First-principles data

H-terminated Si(100)-(2×1) (initially one H per dimer atom) with 6.8 H atoms per nm² replaced by F, recoil ejection of F from the surface, outward normal impulse on an outermost fluorine atom bound to 1 surface silicon atom, recoil energy 6.914 eV, one trajectory in a 1.18 nm² simulation cell at 0 K
functional: r2SCAN molecular dynamics
restoring force on F at 6.73 fs: 4.15 eV/Å
restoring force on F at 14.88 fs: 3.20 eV/Å
restoring force on F at 25.39 fs: 1.98 eV/Å
restoring force on F at 36.53 fs: 1.17 eV/Å
restoring force on F at 53.04 fs: 0.51 eV/Å
restoring force on F at 72.19 fs: 0.42 eV/Å

initially bare W(110), then modified (added F: 7.1 per nm²), recoil ejection of F from the surface, kick along the outward normal to the F atom, which has 2 F-W bonds to the surface and is outermost, 0.85 nm² cell at 0 K, one trajectory after a recoil of 5.525 eV
functional: r2SCAN molecular dynamics
restoring force on F at 7.43 fs: 2.86 eV/Å
restoring force on F at 16.1 fs: 2.54 eV/Å
restoring force on F at 24.9 fs: 1.81 eV/Å
restoring force on F at 37.89 fs: 0.90 eV/Å
restoring force on F at 53.38 fs: 0.30 eV/Å
restoring force on F at 67.61 fs: 0.17 eV/Å